Computed values

crystal; case; functional; result
the transition state of the gas-phase oxidative addition Pt(CH3)2 + PH3 → PtH(CH3)2(PH2); triplet path; ωB97X-D3(BJ); "P-H distance (breaking bond) 1.50 Å; P-H Mayer bond order (breaking bond) 0.77; Pt-P distance (forming bond) 2.43 Å; Pt-P Mayer bond order (forming bond) 0.55; Pt-H distance (forming bond) 1.89 Å; Pt-H Mayer bond order (forming bond) 0.21"
TS(Ni(CO)₃ + PH₃ → NiH(PH₂)(CO)₃, gas-phase oxidative addition); singlet path, step 2 of 2; ωB97X-D3(BJ); "P-H distance (bond that the reaction breaks) 3.02 Å; P-H Mayer bond order (bond that the reaction breaks) 0.00; Ni-P distance (bond that the reaction forms) 2.37 Å; Ni-P Mayer bond order (bond that the reaction forms) 0.69; Ni-H distance (bond that the reaction forms) 1.45 Å; Ni-H Mayer bond order (bond that the reaction forms) 0.73"